DFT results

C16H13ClO3S (P-1) / r2SCAN / Eg (r2SCAN, no SOC) 3.22 eV
K4Pb3O8 (R-3m) / r2SCAN / Eg (r2SCAN, no SOC) 1.07 eV
orthorhombic Se2SrTe (Pmn2_1) / r2SCAN / Eg (r2SCAN, no SOC) 0.96 eV
trigonal HPaRhSb (P3m1) / r2SCAN / Eg (r2SCAN, no SOC) 0.28 eV
trigonal ClCoSe (P3m1) / r2SCAN / Eg (r2SCAN, no SOC) 1.31 eV
monoclinic Au2BrIRb4 (P2/m) / r2SCAN / Eg (r2SCAN, no SOC) 3.21 eV
trigonal O8SnSrV2 (P-3m1) / r2SCAN / Eg (r2SCAN, no SOC) 3.66 eV
monoclinic CeNa2S6Sr3 (C2/m) / r2SCAN / Eg (r2SCAN, no SOC) 1.37 eV
triclinic C28H30N4O2S2 (P-1) / r2SCAN / Eg (r2SCAN, no SOC) 1.06 eV
monoclinic H3K2O8PSe (Pc) / r2SCAN / Eg (r2SCAN, no SOC) 5.10 eV
monoclinic magnesium wolframate (P2/c) / r2SCAN / Eg (r2SCAN, no SOC) 3.38 eV [experiment: band gap = 4.06 eV (wolframite, direct, optical absorption)]
monoclinic O3RaSe (P2_1/m) / r2SCAN / Eg (r2SCAN, no SOC) 4.47 eV
triclinic C13H17ClN4O3 (P-1) / r2SCAN / Eg (r2SCAN, no SOC) 2.50 eV
monoclinic K2SSeSn (P2_1/m) / r2SCAN / Eg (r2SCAN, no SOC) 1.54 eV
trigonal Ba3Ca4Mg3O24Si6Sr2 (P3) / r2SCAN / Eg (r2SCAN, no SOC) 5.89 eV
orthorhombic CaGa2Te4 (Cccm) / r2SCAN / Eg (r2SCAN, no SOC) 0.55 eV